| formula | space group | theory | remark | result |
|---|---|---|---|---|
| CdZn4Se4Te | R3m | Stillinger-Weber (force field) | - | elastic constant C44 22.73 GPa; Poisson's ratio (Hill average) 0.314; longitudinal speed of sound in a polycrystal 4.413 km/s; transverse speed of sound in a polycrystal 2.297 km/s; elastic Debye temperature 262.5 K |
| ZnCd5Se3Te3 | P3m1 | Stillinger-Weber (force field) | - | elastic constant C44 23.39 GPa; Poisson's ratio (Hill average) 0.284; longitudinal speed of sound in a polycrystal 3.783 km/s; transverse speed of sound in a polycrystal 2.078 km/s; elastic Debye temperature 222.3 K |
| AlSiO3 | P-31m | PET-MAD-S 1.6 (machine-learned potential) | - | elastic constant C44 58.13 GPa; Poisson's ratio (Hill average) 0.261; longitudinal speed of sound in a polycrystal 9.426 km/s; transverse speed of sound in a polycrystal 5.364 km/s; elastic Debye temperature 805.1 K |
| Zr6CN5 | P4/mmm | SevenNet-l3i5 (machine-learned potential) | - | elastic constant C44 103.4 GPa; Poisson's ratio (Hill average) 0.280; longitudinal speed of sound in a polycrystal 7.640 km/s; transverse speed of sound in a polycrystal 4.225 km/s; elastic Debye temperature 604.6 K |
| CoW2Ta2 | I4/mmm | PET-OMat-S (machine-learned potential) | not the ground state | elastic constant C44 73.74 GPa; Poisson's ratio (Hill average) 0.351; longitudinal speed of sound in a polycrystal 4.534 km/s; transverse speed of sound in a polycrystal 2.175 km/s; elastic Debye temperature 289.3 K |
| Zn3S2Te | I-4m2 | Stillinger-Weber (force field) | - | elastic constant C44 26.63 GPa; Poisson's ratio (Hill average) 0.354; longitudinal speed of sound in a polycrystal 5.229 km/s; transverse speed of sound in a polycrystal 2.484 km/s; elastic Debye temperature 293.4 K |
| ZnCa3 | P-6m2 | MACE-MPA-0 (machine-learned potential) | - | elastic constant C44 9.74 GPa; Poisson's ratio (Hill average) 0.338; longitudinal speed of sound in a polycrystal 3.673 km/s; transverse speed of sound in a polycrystal 1.817 km/s; elastic Debye temperature 184.0 K |
| Sn3Ge2Si | P3m1 | GFN1-xTB (tight binding) | - | elastic constant C44 19.21 GPa; Poisson's ratio (Hill average) 0.351; Vickers hardness (empirical estimate) 3.284 GPa; longitudinal speed of sound in a polycrystal 4.256 km/s; transverse speed of sound in a polycrystal 2.039 km/s; elastic Debye temperature 224.8 K |
| La3TeS2 | P-3m1 | PET-OMat-S (machine-learned potential) | - | elastic constant C44 52.81 GPa; Poisson's ratio (Hill average) 0.308; longitudinal speed of sound in a polycrystal 4.237 km/s; transverse speed of sound in a polycrystal 2.233 km/s; elastic Debye temperature 244.6 K |
| Ga3In4As7 | R3m | PBEsol | - | elastic constant C44 27.39 GPa; Poisson's ratio (Hill average) 0.281; Vickers hardness (empirical estimate) 4.628 GPa; longitudinal speed of sound in a polycrystal 4.283 km/s; transverse speed of sound in a polycrystal 2.365 km/s; elastic Debye temperature 265.4 K |
| Ti4GaB2S | P-6m2 | MACE-MPA-0 (machine-learned potential) | - | elastic constant C44 98.59 GPa; Poisson's ratio (Hill average) 0.247; longitudinal speed of sound in a polycrystal 7.173 km/s; transverse speed of sound in a polycrystal 4.157 km/s; elastic Debye temperature 571.7 K |
| Zn2TiMg | Fm-3m | HSE06 | - | elastic constant C44 72.23 GPa; Poisson's ratio (Hill average) 0.258; longitudinal speed of sound in a polycrystal 5.397 km/s; transverse speed of sound in a polycrystal 3.083 km/s; elastic Debye temperature 403.5 K |
| Pb5Ge4Si3 | P3m1 | PET-OMat-S (machine-learned potential) | - | elastic constant C44 6.19 GPa; Poisson's ratio (Hill average) 0.391; longitudinal speed of sound in a polycrystal 2.881 km/s; transverse speed of sound in a polycrystal 1.221 km/s; elastic Debye temperature 132.5 K |
| RbNaCdSe2 | I-4m2 | SevenNet-0+D3(BJ) (machine-learned potential) | - | elastic constant C44 5.76 GPa; Poisson's ratio (Hill average) 0.316; longitudinal speed of sound in a polycrystal 2.832 km/s; transverse speed of sound in a polycrystal 1.468 km/s; elastic Debye temperature 160.5 K |
| ordered Cd0.125Hg0.5Zn0.375Te | R3m | PBEsol | - | elastic constant C44 14.71 GPa; Poisson's ratio (Hill average) 0.334; longitudinal speed of sound in a polycrystal 3.084 km/s; transverse speed of sound in a polycrystal 1.538 km/s; elastic Debye temperature 161.9 K |
| Al2GaIn3As6 | P3m1 | PET-MAD-S 1.6+D3(BJ) (machine-learned potential) | - | elastic constant C44 25.97 GPa; Poisson's ratio (Hill average) 0.286; Vickers hardness (empirical estimate) 4.769 GPa; longitudinal speed of sound in a polycrystal 4.574 km/s; transverse speed of sound in a polycrystal 2.505 km/s; elastic Debye temperature 283.5 K |